Computed values

r2SCAN run on (110)-oriented orthorhombic FeAsP surface [Pmn2₁], no spin finished: work function = 4.97 eV
r²SCAN+D4 run on YHf [P4/nmm], (110) surface finished: work function = 3.23 eV
r2SCAN run on HfTaP2 [P63/mmc], (10-13) surface finished: work function = 3.81 eV
r2SCAN run on Pd2AgZn [I4/mmm], (211) surface finished: work function = 4.45 eV
PBEsol run on Y4GaS3 [R-3m], (01-15) surface finished: work function = 2.75 eV
r2SCAN run on (101̄0)-oriented hexagonal BaCo₂Al₉ surface [P6/mmm], no spin finished: work function = 3.43 eV
r2SCAN run on (011̄5)-oriented rhombohedral Ti₂W₃Re₂Os surface [R3̄m] finished: work function = 4.37 eV
LDA run on (011̄3)-oriented trigonal Rb₃Au₃Zn₄ surface [P3̄m1] finished: work function = 2.91 eV
r2SCAN run on (231)-oriented tetragonal PaSn₄ surface [I4/m] finished: work function = 4.07 eV
r2SCAN run on (112)-oriented tetragonal LiYBi₂ surface [P4/nmm] finished: work function = 4.25 eV
PBEsol run on (103)-oriented tetragonal PrCr₂Si₂C surface [P4/mmm] finished: work function = 3.60 eV
r2SCAN run on (101̄0)-oriented hexagonal Hf₂BAs surface [P6₃/mmc] finished: work function = 4.71 eV
r2SCAN run on (011̄5)-oriented rhombohedral Na₄Cl surface [R3̄m] finished: work function = 2.62 eV
r2SCAN run on (001)-oriented MnP-type platinum monogermanide surface finished: work function = 4.76 eV
r2SCAN run on (011̄1)-oriented trigonal K₂Na₅F surface [P3̄m1] finished: work function = 2.49 eV
r²SCAN+rVV10 run on (310)-oriented monoclinic ZnAl₆Si₂ surface [C2/m] finished: work function = 4.18 eV
r2SCAN run on (131)-oriented monoclinic Ti₂Nb₃MoC₆ surface [C2/m] finished: work function = 3.73 eV
r2SCAN run on (001)-oriented orthorhombic KAu₂Tl surface [Pmma] finished: work function = 2.72 eV
r2SCAN run on (101)-oriented tetragonal SrIr₂Sb₂ surface [P4/nmm] finished: work function = 3.19 eV
PBEsol run on (010)-oriented orthorhombic La₅Pd₄S surface [Immm] finished: work function = 2.60 eV
r2SCAN run on (101̄2)-oriented trigonal CrVN₂ surface [P3̄m1] finished: work function = 4.05 eV
r2SCAN run on (011̄8)-oriented rhombohedral Ti₄SiN₃ surface [R3̄m] finished: work function = 3.19 eV
r2SCAN run on (010)-oriented monoclinic Ag₅InSn surface [C2/c] finished: work function = 4.49 eV
r2SCAN run on (001)-oriented monoclinic divanadium hydride surface [C2/m], another cut finished: work function = 4.65 eV